Q: What does optB88-vdW//rev-vdW-DF2 give for the surface reaction H₂O_ads → OH_ads + H_ads on Mo(110) with 2.7 × 10¹⁴ cm⁻² of preadsorbed CH₂CHCH₂ (1.12 nm² cell) (remark: not checked against measurements)?
A: The ΔE_r (each adsorbed species calculated separately) is -1.42 eV.

Q: What does rev-vdW-DF2 give for the elementary step RuH(PF₃)* + * → Ru(PF₃)* + H* on Ru(0001) (remark: this method puts whole depositions too far uphill; a bond is so stretched that an adsorbate may be little more than its pieces; a ligand is bound by another atom than usual)?
A: The ΔE_r (each adsorbed species calculated separately) is -0.18 eV.

Q: What does optB88-vdW//r²SCAN+rVV10 give for the reaction [C2H3O2]* + Hf(MeCp)2Me(OMe) → Me* + [C2H3O2]Hf(MeCp)2(OMe) (Hf(MeCp)2Me(OMe) = methoxo(methyl)bis(methylcyclopentadienyl)hafnium) at a full inhibitor layer of acetic acid (bound by AcOH + OH* → C2H3O2* + H2O; 3.4 per nm²) on amorphous SiO₂ surface bearing 4.1 OH groups per nm² (1.45 nm² cell) (remark: not checked against measurements; one patch of a glass that a learned potential made; the slab has a lower form)?
A: The ΔE, separated reactants → adsorbed products is -1.88 eV.

Task: estimate the RPBE//r²SCAN+rVV10 result for the reaction Mo(NtBu)2(NMe2)2 → Mo(NtBu)(NMe2)2* + NtBu* (Mo(NtBu)2(NMe2)2 = bis(tert-butylimido)bis(dimethylamido)molybdenum) on clean C54-TiSi₂(001) surface (1.57 nm² cell) (remark: not checked against measurements; other bonds change too; the slab has a lower form).
Answer: ΔE, separated reactants → adsorbed products, annealed surface -0.80 eV

Task: estimate the HSE06-D3(BJ)//r²SCAN+rVV10 result for the reaction Cl* + Si2H6 → SiH3* + SiH3Cl on 2×1-reconstructed Si(100) with both atoms of each dimer terminated by one Cl apiece (1.18 nm² cell) (remark: not checked against measurements; the gaseous product is hardly bound there).
Answer: ΔE, separated reactants → adsorbed products -0.31 eV

Q: What does rev-vdW-DF2 give for the reaction Mo(NH2)F* → Mo(NH)F* + H* on Mo/N-terminated β-Mo2N(001) (remark: this method puts whole depositions too far uphill)?
A: The ΔE_r (each adsorbed species calculated separately) is -0.21 eV.

Q: What does r²SCAN+rVV10//rev-vdW-DF2 give for Al(CH₃CH(CH₂)CH₃)3* + CoCl₂* → Al(CH₃CH(CH₂)CH₃)3Cl* + CoCl* on the Al/Co-terminated CoAl(110) surface (remark: this method puts whole depositions too far uphill; the energy of spin polarization is rev-vdW-DF2's; the program warned about an electronic state; the slab's lower magnetic state isn't used)?
A: The ΔE_r (each adsorbed species calculated separately) is 0.28 eV.

Task: estimate the RPBE//rev-vdW-DF2 result for the elementary step Rh(cyclo[C(CHCH₃)CHCHCHCH])(COD)* → Rh(COD)* + cyclo[C(CHCH₃)CHCHCHCH]* over Rh(111) (cod: 1,5-cyclooctadiene) (remark: this method puts whole depositions too far uphill).
Answer: ΔE_r (each adsorbed species calculated separately) -1.11 eV

Q: What does optB88-vdW//r²SCAN+rVV10 give for the reaction MoO2Cl2 → MoOCl2* + O* at a full inhibitor layer of pyridine (bound by pyridine → C5H4N* + ½ H2; 4.7 per nm²), less one molecule per cell, on bare W(110) (1.48 nm² cell) (remark: not checked against measurements; the inhibitors move aside, over an unknown barrier)?
A: The ΔE, separated reactants → adsorbed products is -4.17 eV.

Q: What does r²SCAN+rVV10//rev-vdW-DF2 give for the decomposition of chemisorbed or physisorbed CH₃CHCH₃ to surface-bound CH₃CCH₃ and H on N/Ti-terminated TiN(100) (remark: not checked against measurements)?
A: The ΔE_r (each adsorbed species calculated separately) is 1.44 eV.

Q: What does r²SCAN+rVV10 give for the reaction N-H* + Hf(NEtMe)4 → N-Hf(NEtMe)3* + HNEtMe (Hf(NEtMe)4 = tetrakis(ethylmethylamido)hafnium) on amorphous Si₂N₂O slab bearing NH₂ (1.7 nm⁻²), OH (3.4 nm⁻²) and NH (3.4 nm⁻²) (1.18 nm² cell) (remark: not checked against measurements; its edge-sharing tetrahedra may be unusually reactive; one patch of a glass that a learned potential made; the slab has a lower form)?
A: The ΔE, separated reactants → separated products is -1.04 eV and the ΔE_rxn (separated reactants → separated products, surface annealed) is -1.25 eV.